Simulation summary

crystal & space group & system & method & calculated band gap [eV] \\
\hline
(1 0 0) Cd$_2$SSe surface & No. 59 & 5.8 Å thick & HSE06 & 0.0 \\
Na3Ca2BiO6 & Fddd & (001) surface, 14.9 Å film & HSE06 & 3.1 \\